First-principles data

According to r2SCAN+rVV10, Sr3Mg2RuO3 in #129 has a bulk modulus B0 of 94 GPa.

At the DFT (r2SCAN) level, the (100) surface of CsCa3Pt in P21/c shows a work function of 2.02 eV.

According to DFT (r2SCAN), a (100) slab of GdLuO3 in #62 has a surface formation energy of 1.30 J/m^2.

At the DFT (r2SCAN) level, Li8Ba3Ca3Si4N12 in #3 shows an electronic part of the relative permittivity at the r²SCAN level of 4.99.

According to HSE06+D3, Cd4Te2SeS in #82 has a net spin moment of 0.00 μB/atom.

According to r2SCAN+rVV10, Y6HfN6F2 in #166 has a formation energy from the elements of -2.42 eV per atom.

According to r2SCAN+rVV10, ZnGa2SnN4 in #7 has a net spin moment of 0.00 μB/atom.

According to DFT (r2SCAN), CaYSc2Si2S2 in #59 has a surface energy of the most stable facet and termination of 0.48 J/m^2 and an electron work function for the energetically most favorable surface orientation and termination of 2.15 eV.